First-principles data

crystal & method & remark & log10 of the thermal desorption rate constant k$_{des}$ in s⁻¹ at 200 °C & log10 of the thermal desorption rate constant k$_{des}$ in s⁻¹ at 300 °C & log10 of the thermal desorption rate constant k$_{des}$ in s⁻¹ at 400 °C \\
\hline
Mo(110) with adsorbed SiH$_3$OC(CH$_3$)(CHC(CH$_3$)(O)) & detailed balance with unit sticking on optB88-vdW//rev-vdW-DF2 & the same calculation in rev-vdW-DF2 missed its lab check on binding energies; a lower, chelated state may have been missed; some starts fell apart, so it may be short-lived & -25.5 & -17.6 & -12.0 \\